With DD-PBE0 on HSE06 geometries, we obtain for the N-N pair (N(C)–N(C)) in cubic diamond (carbon) (charge +1, spin 1/2, about D3d symmetry, nucleus: C with 4 C at 1.53 to 1.54 Å, 3.74 Å from the atom with the most spin, mean of 6 alike) a carbon-13 contact hyperfine coupling of 4.17 MHz, a ¹³C anisotropic hyperfine parameter b (A∥ = a + 2b) of 0.69 MHz and a site spin magnetisation (Voronoi-cell integration) of 0.004 electrons.

With HSE, we obtain for C on Si's site next to Cl on C's site in 4H-SiC (P63mc) (4H polytype, charge 0, spin 1/2, on the hexagonal site of C and the quasi-cubic site of Si, about Cs symmetry, nucleus: C with 4 Si at 1.83 to 1.91 Å, 1.83 Å from the atom with the most spin, mean of 2 alike) a carbon-13 contact hyperfine coupling of 23.6 MHz, a ¹³C anisotropic hyperfine parameter b (A∥ = a + 2b) of 2.15 MHz, a site spin magnetisation (Voronoi-cell integration) of 0.031 electrons, a s-projected spin magnetization within the atom's PAW sphere of 0.003 electrons and a spin-up minus spin-down p occupation in the atom's PAW sphere of 0.004 electrons.